Calculated properties

orthorhombic cesium tin bromide (CsSnBr3) (#55) was studied in r²SCAN+rVV10, where its magnetic moment equals 0.0 μB/atom. Within DFT-PBE, rhombohedral Ta2Ba3O8 (#166) is found to have a magnetic moment of 0.0 μB/atom. Tl4ZrO4 (I-4) was studied in r²SCAN+rVV10, where its magnetic moment equals 0.0 μB/atom. Within DFT-PBE, trigonal PtBa2Cl2 (#164) is found to have a magnetic moment of 0.0 μB/atom. Within r²SCANh, rhombohedral Al2Zn3S6 (#146) is found to have a magnetic moment of 0.0 μB/atom. Within DFT-PBE, tetragonal SrTlF4 (#123) is found to have a magnetic moment of 0.0 μB/atom. trigonal FeLaTeO6 (#163) was studied in r²SCAN+U, where its magnetic moment equals 0.0 μB/atom. Within DFT-r2SCAN, monoclinic SnCaK2O4 (#10) is found to have a magnetic moment of 0.0 μB/atom.